compound & symmetry & system & method & remark & effective mass of electrons [m0] \\
\hline
scheelite-type barium molybdate & I4$_{1}$/a & uniaxial strain ∥ [100]: -3% & PBEsol & doubtful & 2.40 \\